Task: estimate the MACE-MPA-0+D3(BJ) (machine-learned potential) result for a (010)-oriented surface of AgCdInSe3 (silver cadmium indium selenide) (space group Cm, no. 8) (6.4 Å film).
Answer: surface energy σ 0.47 J m⁻²

Q: What does MACE-MPA-0 (machine-learned potential) give for a (010)-oriented surface of Ta3Nb2C5 (tantalum niobium carbide) (space group Immm, no. 71) (8.9 Å film)?
A: The surface energy σ is 1.78 J m⁻².

Q: What does DFT-r2SCAN give for a (11-20)-oriented surface of MgTi4InN2 (magnesium titanium indium nitride) (space group P-6m2, no. 187) (6.1 Å film)?
A: The surface energy σ is 1.94 J m⁻².

Q: What does DFT (LDA) give for a (11-20)-oriented surface of MgV4AlC2 (magnesium vanadium aluminum carbide) (space group P-6m2, no. 187) (7.3 Å film) (remark: doubtful: it includes the strain energy of another functional's geometry)?
A: The surface energy σ is 3.00 J m⁻².

Q: What does DFT-r2SCAN give for a (100)-oriented surface of intermetallic AuCu5 (space group Cmmm, no. 65) (11.0 Å film)?
A: The surface energy σ is 1.57 J m⁻².

Task: estimate the DFT-HSE06 result for a (001)-oriented surface of intermetallic Fe4PdNi7 (space group P-1, no. 2) (12.3 Å film) (remark: doubtful: it includes the strain energy of another functional's geometry).
Answer: surface energy σ 1.95 J m⁻²

Task: estimate the DFT-PBEsol result for the (100) surface of Ti3MoIr2 (space group Cmmm) (8.7 Å film).
Answer: surface energy σ 2.68 J m⁻²

Task: estimate the r2SCAN+D3(BJ)-ATM result for the (11-20) surface of NaYSSe (space group R3m) (4.0 Å film).
Answer: surface energy σ 0.79 J m⁻²

Q: What does DFT-r2SCAN give for a (110)-oriented surface of intermetallic Mn4FePtNi4 (space group P4mm, no. 99) (6.1 Å film)?
A: The surface energy σ is 2.03 J m⁻².

Task: estimate the MACE-MPA-0 (machine-learned potential) result for a (100)-oriented surface of CaCo4As2 (calcium cobalt arsenide) (space group P4_2/mnm, no. 136) (14.4 Å film).
Answer: surface energy σ 1.29 J m⁻²

Task: estimate the DFT-r2SCAN result for a (110)-oriented surface of intermetallic Y3Rh2In (space group P4/mmm, no. 123) (4.8 Å film).
Answer: surface energy σ 1.04 J m⁻²

Q: What does DFT-HSE06 give for a (110)-oriented surface of intermetallic Sc2RuNi (space group P4/mmm, no. 123) (11.2 Å film) (remark: doubtful: it includes the strain energy of another functional's geometry)?
A: The surface energy σ is 1.97 J m⁻².

Task: estimate the DFT-PBEsol result for a (11-20)-oriented surface of Zn2HgS2Se (space group P3m1, no. 156) (6.0 Å film).
Answer: surface energy σ 0.38 J m⁻²

Task: estimate the HISS result for a (100)-oriented surface of Ag2BaBSe4 (space group I-42m, no. 121) (10.2 Å film) (remark: doubtful: it includes the strain energy of another functional's geometry).
Answer: surface energy σ 0.40 J m⁻²

Task: estimate the r2SCAN+D3(BJ) result for the (100) surface of RhIr2Te6 (space group C2/m) (10.0 Å film).
Answer: surface energy σ 0.84 J m⁻²

Task: estimate the r2SCAN+D3(BJ) result for a (100)-oriented surface of Ruddlesden–Popper TiLaNaO4 (9.4 Å film).
Answer: surface energy σ 1.19 J m⁻²